Simulation summary

ordered Ge₀.₇₅Si₀.₂₅ (P4̄m2) (-0.75% strain applied along the [100] axis) was studied in GFN1-xTB (tight binding) (remark: without LO-TO splitting), where its top zone-centre optical mode equals 323 1/cm. Within LDA, AlYO₃ (P3m1) is found to have a bulk elastic modulus of 115 GPa. Experimentally, AlYO3 (GdFeO3-type perovskite, Pnma) has a bulk modulus of 192 GPa (isothermal, from high-pressure compression). Within SevenNet-l3i5 (machine-learned potential), ordered InSb₀.₂₅As₀.₇₅ (Cmmm) is found to have a softest optical mode frequency at q = 0 (negative if unstable) of -45.04 1/cm. Within PBEsol, SrSiSb (R3) (at a pressure of 1 GPa) is found to have a theoretical bandgap of 0.00 eV. Within PBE, ordered Mg₀.₇₅Hg₀.₂₅O (P2/m) is found to have an average of the 6 shortest interatomic distances from the Hg site of 2.344 angstrom. ScTaSbP (P6̄m2) (P6̄m2-type order, 35% pairs of dissimilar atoms) was studied in PBEsol, where its theoretical bandgap equals 0.00 eV. Within PBE, TiGeO₄ (Cmmm) is found to have an average volume per atom of 10.3 Å^3/atom. Within PBE, Cu₂TaNbS₆ (Pmc2₁) is found to have an E_form of -0.76 eV per atom.